First-principles data

crystal	case	functional	remark	result
gaseous YCl3(NMe3)	name: trichloro(trimethylamine)yttrium	binary-encounter-Bethe (BEB) theory on G0W0 levels//ωB97X-D3(BJ)	not checked against measurements	electron-impact ionization rate coefficient (Maxwellian electrons, kT = 2 eV) 5.4e-16 m³/s; electron-impact ionization rate coefficient (Maxwellian electrons, kT = 3 eV) 5e-15 m³/s; electron-impact ionization rate coefficient (Maxwellian electrons, kT = 5 eV) 3.4e-14 m³/s; electron-impact ionization rate coefficient (Maxwellian electrons, kT = 10 eV) 1.8e-13 m³/s
gaseous MeOCH2CH2OMe	name: 1,2-dimethoxyethane	binary-encounter-Bethe (BEB) theory on Hartree-Fock orbitals with an ωB97M-V threshold	not checked against measurements	electron-impact ionization rate coefficient (Maxwellian electrons, kT = 2 eV) 1.7e-16 m³/s; electron-impact ionization rate coefficient (Maxwellian electrons, kT = 3 eV) 1.7e-15 m³/s
gaseous SeCl(NCO)	name: chloro(isocyanato)selenium	binary-encounter-Bethe (BEB) theory on G0W0 levels//ωB97X-D3(BJ)	not checked against measurements	electron-impact ionization rate coefficient (Maxwellian electrons, kT = 2 eV) 3e-16 m³/s; electron-impact ionization rate coefficient (Maxwellian electrons, kT = 3 eV) 2.3e-15 m³/s; electron-impact ionization rate coefficient (Maxwellian electrons, kT = 5 eV) 1.5e-14 m³/s; electron-impact ionization rate coefficient (Maxwellian electrons, kT = 10 eV) 7.9e-14 m³/s
gaseous Ru(O)H2	name: dihydridooxoruthenium	binary-encounter-Bethe (BEB) theory on G0W0 levels//ωB97X-D3(BJ)	not checked against measurements	electron-impact ionization rate coefficient (Maxwellian electrons, kT = 2 eV) 2.6e-16 m³/s; electron-impact ionization rate coefficient (Maxwellian electrons, kT = 3 eV) 2e-15 m³/s; electron-impact ionization rate coefficient (Maxwellian electrons, kT = 5 eV) 1.3e-14 m³/s; electron-impact ionization rate coefficient (Maxwellian electrons, kT = 10 eV) 6.1e-14 m³/s
gaseous SiHEt3	name: triethylsilane	binary-encounter-Bethe (BEB) theory on G0W0 levels//ωB97X-D3(BJ)	not checked against measurements	electron-impact ionization rate coefficient (Maxwellian electrons, kT = 2 eV) 4.2e-16 m³/s; electron-impact ionization rate coefficient (Maxwellian electrons, kT = 3 eV) 4e-15 m³/s; electron-impact ionization rate coefficient (Maxwellian electrons, kT = 5 eV) 2.8e-14 m³/s; electron-impact ionization rate coefficient (Maxwellian electrons, kT = 10 eV) 1.5e-13 m³/s
gaseous Co(NH2)(chd)	name: amido(1,3-cyclohexadiene)cobalt	binary-encounter-Bethe (BEB) theory on G0W0 levels//ωB97X-D3(BJ)	not checked against measurements; a ground state's spin is unsure	electron-impact ionization rate coefficient (Maxwellian electrons, kT = 2 eV) 1.1e-15 m³/s; electron-impact ionization rate coefficient (Maxwellian electrons, kT = 3 eV) 6.6e-15 m³/s; electron-impact ionization rate coefficient (Maxwellian electrons, kT = 5 eV) 3.4e-14 m³/s; electron-impact ionization rate coefficient (Maxwellian electrons, kT = 10 eV) 1.6e-13 m³/s
gaseous Nb(NtBu)Cl2	name: (tert-butylimido)dichloroniobium	binary-encounter-Bethe (BEB) theory on G0W0 levels//ωB97X-D3(BJ)	not checked against measurements	electron-impact ionization rate coefficient (Maxwellian electrons, kT = 2 eV) 6.5e-16 m³/s; electron-impact ionization rate coefficient (Maxwellian electrons, kT = 3 eV) 5.3e-15 m³/s; electron-impact ionization rate coefficient (Maxwellian electrons, kT = 5 eV) 3.5e-14 m³/s; electron-impact ionization rate coefficient (Maxwellian electrons, kT = 10 eV) 1.8e-13 m³/s
gaseous AlMe(vinyl)	name: methyl(vinyl)aluminium	binary-encounter-Bethe (BEB) theory on G0W0 levels//ωB97X-D3(BJ)	not checked against measurements	electron-impact ionization rate coefficient (Maxwellian electrons, kT = 2 eV) 7.6e-16 m³/s; electron-impact ionization rate coefficient (Maxwellian electrons, kT = 3 eV) 4.5e-15 m³/s; electron-impact ionization rate coefficient (Maxwellian electrons, kT = 5 eV) 2.3e-14 m³/s; electron-impact ionization rate coefficient (Maxwellian electrons, kT = 10 eV) 1e-13 m³/s
gaseous NMe3	name: trimethylamine	binary-encounter-Bethe (BEB) theory on G0W0 levels//ωB97X-D3(BJ)	not checked against measurements	electron-impact ionization rate coefficient (Maxwellian electrons, kT = 2 eV) 3e-16 m³/s; electron-impact ionization rate coefficient (Maxwellian electrons, kT = 3 eV) 2.2e-15 m³/s; electron-impact ionization rate coefficient (Maxwellian electrons, kT = 5 eV) 1.4e-14 m³/s; electron-impact ionization rate coefficient (Maxwellian electrons, kT = 10 eV) 7.8e-14 m³/s
gaseous TeO(OH)	name: hydroxooxotellurium	binary-encounter-Bethe (BEB) theory on G0W0 levels//ωB97X-D3(BJ)	not checked against measurements	electron-impact ionization rate coefficient (Maxwellian electrons, kT = 2 eV) 2.5e-16 m³/s; electron-impact ionization rate coefficient (Maxwellian electrons, kT = 3 eV) 1.9e-15 m³/s; electron-impact ionization rate coefficient (Maxwellian electrons, kT = 5 eV) 1.1e-14 m³/s; electron-impact ionization rate coefficient (Maxwellian electrons, kT = 10 eV) 5.7e-14 m³/s
gaseous GeMe3Cl	name: chlorotrimethylgermane	binary-encounter-Bethe (BEB) theory on G0W0 levels//ωB97X-D3(BJ)	not checked against measurements	electron-impact ionization rate coefficient (Maxwellian electrons, kT = 2 eV) 3.3e-16 m³/s; electron-impact ionization rate coefficient (Maxwellian electrons, kT = 3 eV) 3.1e-15 m³/s; electron-impact ionization rate coefficient (Maxwellian electrons, kT = 5 eV) 2.2e-14 m³/s; electron-impact ionization rate coefficient (Maxwellian electrons, kT = 10 eV) 1.2e-13 m³/s
gaseous Sn(SMe)4	name: tetrakis(methanethiolato)tin	binary-encounter-Bethe (BEB) theory on G0W0 levels//ωB97X-D3(BJ)	not checked against measurements	electron-impact ionization rate coefficient (Maxwellian electrons, kT = 2 eV) 1.5e-15 m³/s; electron-impact ionization rate coefficient (Maxwellian electrons, kT = 3 eV) 1e-14 m³/s; electron-impact ionization rate coefficient (Maxwellian electrons, kT = 5 eV) 5.8e-14 m³/s; electron-impact ionization rate coefficient (Maxwellian electrons, kT = 10 eV) 2.7e-13 m³/s
gaseous RuCp(dmpd)	name: (cyclopentadienyl)(2,4-dimethylpentadienyl)ruthenium	binary-encounter-Bethe (BEB) theory on G0W0 levels//ωB97X-D3(BJ)	not checked against measurements	electron-impact ionization rate coefficient (Maxwellian electrons, kT = 2 eV) 2.4e-15 m³/s; electron-impact ionization rate coefficient (Maxwellian electrons, kT = 3 eV) 1.4e-14 m³/s; electron-impact ionization rate coefficient (Maxwellian electrons, kT = 5 eV) 7e-14 m³/s; electron-impact ionization rate coefficient (Maxwellian electrons, kT = 10 eV) 3.1e-13 m³/s
gaseous C6F14	name: perfluorohexane	binary-encounter-Bethe (BEB) theory on G0W0 levels//ωB97X-D3(BJ)	not checked against measurements	electron-impact ionization rate coefficient (Maxwellian electrons, kT = 2 eV) 3.8e-17 m³/s; electron-impact ionization rate coefficient (Maxwellian electrons, kT = 3 eV) 7.2e-16 m³/s; electron-impact ionization rate coefficient (Maxwellian electrons, kT = 5 eV) 9.5e-15 m³/s; electron-impact ionization rate coefficient (Maxwellian electrons, kT = 10 eV) 8.6e-14 m³/s
gaseous ZnH(OtBu)	name: (tert-butoxo)hydridozinc	binary-encounter-Bethe (BEB) theory on G0W0 levels//ωB97X-D3(BJ)	not checked against measurements	electron-impact ionization rate coefficient (Maxwellian electrons, kT = 2 eV) 3.1e-16 m³/s; electron-impact ionization rate coefficient (Maxwellian electrons, kT = 3 eV) 2.8e-15 m³/s; electron-impact ionization rate coefficient (Maxwellian electrons, kT = 5 eV) 1.9e-14 m³/s; electron-impact ionization rate coefficient (Maxwellian electrons, kT = 10 eV) 1.1e-13 m³/s
gaseous Ta(NEt2)2	name: bis(diethylamido)tantalum	binary-encounter-Bethe (BEB) theory on G0W0 levels//ωB97X-D3(BJ)	not checked against measurements	electron-impact ionization rate coefficient (Maxwellian electrons, kT = 2 eV) 4.7e-15 m³/s; electron-impact ionization rate coefficient (Maxwellian electrons, kT = 3 eV) 1.9e-14 m³/s; electron-impact ionization rate coefficient (Maxwellian electrons, kT = 5 eV) 7.9e-14 m³/s; electron-impact ionization rate coefficient (Maxwellian electrons, kT = 10 eV) 3.1e-13 m³/s